Within optB88-vdW, Ba3Au2Zn2P4 (P-3m1) ((0001)-plane biaxial strain: -3%) is found to have a theoretical band gap E_g of 0.00 eV.

Within GGA-PBEsol, Cd2SnSiAs4 (Fmm2) is found to have a mean atomic volume of 25.9 Å^3/atom.